crystal; system; theory; remark; XPS chemical shift of Ta 4f7/2 from the substrate component [eV]; initial-state term of ΔE_B(Ta 4f7/2) relative to the substrate line [eV]; final-state relaxation term in BE(Ta 4f7/2) − BE(substrate Ta 4f7/2) [eV]
clean, distorted cubic TaN(100) surface; "surface Ta atom (bonded to H and 5 N; 0.6 Å below the adsorbate-free surface's top heavy atom; one of 3 alike) beside intact adsorbed Si2H6, adsorbate coverage of 0.65 per nm²"; r²SCAN ΔSCF on r²SCAN+rVV10 geometries; "its lab check passed, but had no case like this; the thin slab distorts; the surface is metastable, as it has a lower form; the slab is probably too thin, so it may be 0.4 eV off; at best metastable, as a reacted form is lower"; -0.24; -0.35; 0.11